First-principles data

Within SCAN+rVV10, TiZr2HfS8 in P-3m1 is found to have a calculated max. energy gap near E_F of 0.693 eV and a calculated electronic gap between occupied and empty levels of 0.693 eV.